Calculated properties

DFT (r2SCAN) gives AgRhSe4 [P2/m] an ε′(633 nm) of 2.5 and an imaginary part of the dielectric function at 633 nm of 18.
DFT (r2SCAN) gives Sn4Pd2Rh2La3 [Immm, No. 71] an ε2 at 0.5 eV excluding the intraband (Drude) term of 47, an ε2 at 0.75 eV excluding the intraband (Drude) term of 48, an ε2 at 1 eV excluding the intraband (Drude) term of 33, an ε2 at 1.25 eV excluding the intraband (Drude) term of 19, an ε2 at 1.5 eV excluding the intraband (Drude) term of 16 and an ε2 at 2 eV excluding the intraband (Drude) term of 13.
DFT (r2SCAN) gives Ni2Co7Fe [P-1, No. 2] an EFG tensor eigenvalue Vzz for Fe of 1.47 ×10²¹ V/m², an EFG asymmetry parameter η at the Fe site of 0.77, an EFG tensor eigenvalue Vzz for Ni of -1.24 ×10²¹ V/m², an EFG asymmetry parameter η at the Ni site of 0.28, an unsigned quadrupole coupling constant (QCC) of Ni of 4.84 MHz and a highest pure quadrupole resonance frequency of nickel of 2.45 MHz.
DFT (r2SCAN) predicts that VNbTi2 [F-43m, No. 216] has an average spin moment per V atom including induced moments of 2.95 μ_B.
DFT (r2SCAN) predicts that CuIrCa [Imma, No. 74] has a DOS at the Fermi level (SOC included) of 0.62 per eV per atom and a cohesive energy Ec including the spin-orbit interaction of 4.49 eV per atom.
r²SCAN + SOC gives C24H31KN4O16 [P-1, No. 2] a SOC-corrected r2SCAN band gap of 2.40 eV.
DFT (r2SCAN) gives Nb3Mn2Al3 [Immm] a plasma frequency of 2.80 eV, a root mean square (RMS) electron velocity on the Fermi surface of 3.10 ×10⁵ m/s, a ρ0λ product of 20.5 ×10⁻¹⁶ Ω m², a minimum plasma frequency of 1.94 eV, a largest principal value of ωp of 3.57 eV and a resistivity–mean free path product along the best axis of 13.8 ×10⁻¹⁶ Ω m².
r²SCAN+rVV10 predicts that 2H-CrS2 [P63/mmc] has a hole effective mass in the ab plane of 5.5 m_0 and a c-axis hole effective mass of 6.0 m_0.
DFT (r2SCAN) predicts that perovskite TiHgO3 [R-3c, No. 167] has an energy separation ΔE to the next valence band of 0.00 eV.
DFT (r2SCAN) predicts that AlNaP2S6 [Fdd2, No. 43] has an energy separation ΔE to the next valence band of 0.00 eV.
hybrid DFT (HSE06) predicts that Ba6Ge2F [P21/c, No. 14] has a calculated bandgap energy of 0.00 eV.
r²SCAN+rVV10 predicts that C14H16MnN2O6 [P21/c, No. 14] has an EFG tensor eigenvalue Vzz for N of -7.90 ×10²¹ V/m², an EFG asymmetry parameter η at the N site of 0.23, an unsigned quadrupole coupling constant (QCC) of N of 3.90 MHz, a highest pure quadrupole resonance frequency of nitrogen of 3.15 MHz, an EFG tensor eigenvalue Vzz for Mn of -2.06 ×10²¹ V/m² and an EFG asymmetry parameter η at the Mn site of 0.36.
DFT (r2SCAN) predicts that PtSrF6 [R-3, No. 148] has a n(Pt 5d) per atom summed over filled states of 7.3, a platinum 5d band centre (filled states only, valence band top at zero) of -3.08 eV, a n(F 2p) per atom summed over filled states of 5.6 and a fluorine 2p band centre (filled states only, valence band top at zero) of -3.33 eV.
DFT (r2SCAN) gives Sr3Nb5O15 [P4/mbm] a plasma frequency of 2.22 eV, a root mean square (RMS) electron velocity on the Fermi surface of 4.60 ×10⁵ m/s, a ρ0λ product of 48.1 ×10⁻¹⁶ Ω m², a minimum plasma frequency of 1.28 eV, a largest principal value of ωp of 3.39 eV and a resistivity–mean free path product along the best axis of 21.7 ×10⁻¹⁶ Ω m².
DFT (r2SCAN) gives La3CoRh [P21/m] a resistivity × MFP, worst axis of 33.6 ×10⁻¹⁶ Ω m² and a spin polarization P of the electric current of 16 %.
DFT (r2SCAN) gives NbScB4 [Immm, No. 71] a resistivity × MFP, worst axis of 21.1 ×10⁻¹⁶ Ω m².